DFT results

Calculations on a (001) slab of Zn3In3As4Te2 (P-4m2, no. 115) with r2SCAN+rVV10 yield an electron work function of 5.78 eV.
With r2SCAN+rVV10, we obtain for a (310) slab of RhHg4 (Im-3m, no. 229) an electron work function of 4.12 eV.
With r2SCAN, we obtain for a (11-21) slab of LaCo3Pt2 (P6/mmm, no. 191) an electron work function of 3.71 eV.
With r2SCAN+rVV10, we obtain for a (10-17) slab of Pd2CuAg (R-3m, no. 166) an electron work function of 4.80 eV.
Calculations on a (110) slab of Ni20GaSn2B6 (Fm-3m, no. 225) (spin-restricted) with r2SCAN yield an electron work function of 4.74 eV.
Calculations on a (112) slab of Pt2CuAl (P4/mmm, no. 123) with r2SCAN yield an electron work function of 4.77 eV.
With r2SCAN, we obtain for a (111) slab of LuCu (Cmcm, no. 63) an electron work function of 3.57 eV.
With PBEsol, we obtain for a (170) slab of Nd2NiIn (Cmcm, no. 63) (spin-restricted) an electron work function of 3.30 eV.
Calculations on the (001) surface of V4Ni12Cu3Ga (P21/m) with r2SCAN yield an electron work function of 4.93 eV.
With r2SCAN+rVV10, we obtain for a (0001) slab of Ti2Bi2N (R-3m, no. 166) an electron work function of 4.11 eV.
Calculations on the (110) surface of Ir2Ga (P2/m) with r2SCAN yield an electron work function of 5.04 eV.
With r2SCAN+rVV10, we obtain for a (001) slab of CsLa3SnTe3 (P2/m, no. 10) an electron work function of 0.83 eV.